DFT results

Sc- and W-codoped o-HfO2 (Pca2₁), Sc at 6.25% and W at 3.12% of the cation sublattice, zero external stress, one Hf29Sc2WO64 SQS supercell, one domain, index 1 for the long axis and 3 for the polar axis, pointing along P relative to fluorite by PBEsol (remark: not checked against measurements) -> piezoelectric charge coefficient (d33) -2.0 pm/V, piezoelectric charge coefficient (d31) -3.6 pm/V, piezoelectric charge coefficient (d32) -1.9 pm/V, piezoelectric charge coefficient (d15) -3.1 pm/V, piezoelectric charge coefficient (d24) 7.6 pm/V, d33,f of a substrate-clamped film along the c axis -3.64 pm/V
polar orthorhombic (Pca21) ZrO2 with C on 6.25% of the cation sites, stress-free, one quasi-random Zr30C2O64 cell, single domain, axis 1 the long one and 3 along the polarization as counted from fluorite by r2SCAN (remark: not checked against measurements) -> piezoelectric charge coefficient (d33) -0.2 pm/V, piezoelectric charge coefficient (d31) -3.9 pm/V, piezoelectric charge coefficient (d32) -2.6 pm/V, piezoelectric charge coefficient (d15) -3.6 pm/V, piezoelectric charge coefficient (d24) 7.6 pm/V, d33,f of a substrate-clamped film along the c axis -2.10 pm/V
Mg-Mo co-doped wurtzite GaN with 6.25% Mg and 2.08% Mo on the cation sites, zero pressure, one Ga44Mg3MoN48 SQS, single-domain state by r2SCAN+rVV10 (remark: this method missed its lab check) -> piezoelectric charge coefficient (d33) 3.2 pm/V, piezoelectric charge coefficient (d31) -1.6 pm/V, piezoelectric charge coefficient (d15) -3.2 pm/V, d33,f of a substrate-clamped film along the c axis 2.37 pm/V
wurtzite AlN with Zn on 16.7% of the cation sites and Ta on 8.33% of the cation sites, stress-free, one quasi-random Al36Zn8Ta4N48 cell, single domain by HSE06 (remark: the same calculation in r2SCAN+rVV10 missed its lab check) -> piezoelectric charge coefficient (d33) 6.7 pm/V, piezoelectric charge coefficient (d31) -2.6 pm/V, piezoelectric charge coefficient (d15) -2.6 pm/V, d33,f of a substrate-clamped film along the c axis 4.87 pm/V
wurtzite Al0.75Sc0.25N with 18.8% Be on the cation sublattice compensated by V_N on 6.25% of N sites, zero pressure, one Al27Sc12Be9N45 SQS, single-domain state by HSE06 (remark: the same calculation in r2SCAN+rVV10 missed its lab check) -> piezoelectric charge coefficient (d33) 27.7 pm/V, piezoelectric charge coefficient (d31) -9.8 pm/V, piezoelectric charge coefficient (d15) -1.0 pm/V, d33,f of a substrate-clamped film along the c axis 14.41 pm/V
B-substituted wurtzite AlN (2.08% cation-site substitution), zero pressure, one Al47BN48 SQS, single-domain state by r2SCAN (remark: the same calculation in r2SCAN+rVV10 missed its lab check) -> piezoelectric charge coefficient (d33) 4.8 pm/V, piezoelectric charge coefficient (d31) -2.0 pm/V, piezoelectric charge coefficient (d15) -2.2 pm/V, d33,f of a substrate-clamped film along the c axis 3.72 pm/V
Ce-doped o-HfO2 (Pca2₁) at 12.5% cation substitution with clustered dopants, fully relaxed (zero stress), Hf28Ce4O64 supercell, single ferroelectric domain, Voigt axes 1 ∥ long lattice vector and 3 ∥ P counted from fluorite by HSE06 (remark: not checked against measurements) -> piezoelectric charge coefficient (d33) -1.9 pm/V, piezoelectric charge coefficient (d31) -4.2 pm/V, piezoelectric charge coefficient (d32) -1.4 pm/V, piezoelectric charge coefficient (d15) -3.4 pm/V, piezoelectric charge coefficient (d24) 5.6 pm/V, d33,f of a substrate-clamped film along the c axis -3.53 pm/V
wurtzite ZnO with Se on 8.33% of the anion sites, stress-free, Zn48O44Se4 cell, single domain by r2SCAN+rVV10 (remark: this method missed its lab check) -> piezoelectric charge coefficient (d33) 11.6 pm/V, piezoelectric charge coefficient (d31) -5.9 pm/V, piezoelectric charge coefficient (d15) -13.9 pm/V, d33,f of a substrate-clamped film along the c axis 5.83 pm/V
Lu-substituted wurtzite Ga0.75Sc0.25N (16.7% cation-site substitution), zero pressure, one Ga28Sc12Lu8N48 SQS, single-domain state by LDA (remark: the same calculation in r2SCAN+rVV10 missed its lab check) -> piezoelectric charge coefficient (d33) 28.7 pm/V, piezoelectric charge coefficient (d31) -10.6 pm/V, piezoelectric charge coefficient (d15) -3.5 pm/V, d33,f of a substrate-clamped film along the c axis 13.47 pm/V
polar orthorhombic (Pca21) ZrO2 with Mg on 3.12% of the cation sites and Ta on 6.25% of the cation sites, stress-free, one quasi-random Zr29Ta2MgO64 cell, single domain, axis 1 the long one and 3 along the polarization as counted from fluorite by LDA (remark: not checked against measurements) -> piezoelectric charge coefficient (d33) -3.5 pm/V, piezoelectric charge coefficient (d31) -1.2 pm/V, piezoelectric charge coefficient (d32) -2.8 pm/V, piezoelectric charge coefficient (d15) -2.2 pm/V, piezoelectric charge coefficient (d24) 9.1 pm/V, d33,f of a substrate-clamped film along the c axis -4.82 pm/V
polar o-phase ZrO2 (Pca2_1) doped with Y on 6.25% of cation sites, with 1.56% of the O sites vacant for charge compensation and a further 3.12% vacant uncompensated, zero external stress, one Zr30Y2O61 SQS supercell, one domain, index 1 for the long axis and 3 for the polar axis, pointing along P relative to fluorite by PBEsol (remark: not checked against measurements) -> piezoelectric charge coefficient (d33) -3.7 pm/V, piezoelectric charge coefficient (d31) -0.2 pm/V, piezoelectric charge coefficient (d32) -2.8 pm/V, piezoelectric charge coefficient (d15) -1.4 pm/V, piezoelectric charge coefficient (d24) 10.3 pm/V, d33,f of a substrate-clamped film along the c axis -4.80 pm/V
wurtzite Al0.67Sc0.33N with Ca on 4.17% of the cation sites and Si on 4.17% of the cation sites, stress-free, one quasi-random Al28Sc16Si2Ca2N48 cell, single domain by LDA (remark: the same calculation in r2SCAN+rVV10 missed its lab check) -> piezoelectric charge coefficient (d33) 30.2 pm/V, piezoelectric charge coefficient (d31) -11.2 pm/V, piezoelectric charge coefficient (d15) -3.3 pm/V, d33,f of a substrate-clamped film along the c axis 13.88 pm/V
Ce-doped wurtzite Zn0.67Mg0.33O with Ce on 2.08% of cation sites and charge-compensating vacancies on 2.08% of cation sites, zero pressure, one Zn30Mg16CeO48 SQS, single-domain state by HSE06 (remark: the same calculation in r2SCAN+rVV10 missed its lab check) -> piezoelectric charge coefficient (d33) 12.3 pm/V, piezoelectric charge coefficient (d31) -5.4 pm/V, piezoelectric charge coefficient (d15) -8.5 pm/V, d33,f of a substrate-clamped film along the c axis 7.12 pm/V
polar orthorhombic (Pca21) ZrO2 with La on 6.25% of the cation sites, Gd on 6.25% of the cation sites and compensating vacancies on 3.12% of the O sites, stress-free, one quasi-random Zr28La2Gd2O62 cell, single domain, axis 1 the long one and 3 along the polarization as counted from fluorite by r2SCAN+rVV10 (remark: not checked against measurements; the polar phase is strongly distorted; uncertain, as one strain is very soft; functionals disagree widely) -> piezoelectric charge coefficient (d33) 3.0 pm/V
Ca-Si co-doped wurtzite AlN with 12.5% Ca and 12.5% Si on the cation sites, zero pressure, one Al36Ca6Si6N48 SQS, single-domain state by r2SCAN (remark: the same calculation in r2SCAN+rVV10 missed its lab check) -> piezoelectric charge coefficient (d33) 5.9 pm/V, piezoelectric charge coefficient (d31) -2.4 pm/V, piezoelectric charge coefficient (d15) -3.5 pm/V, d33,f of a substrate-clamped film along the c axis 4.30 pm/V
Ca-Zr co-doped wurtzite Al0.75Sc0.25N with 2.08% Ca and 2.08% Zr on the cation sites, zero pressure, one Al34Sc12ZrCaN48 SQS, single-domain state by HSE06 (remark: the same calculation in r2SCAN+rVV10 missed its lab check) -> piezoelectric charge coefficient (d33) 15.6 pm/V, piezoelectric charge coefficient (d31) -5.8 pm/V, piezoelectric charge coefficient (d15) -2.8 pm/V, d33,f of a substrate-clamped film along the c axis 9.35 pm/V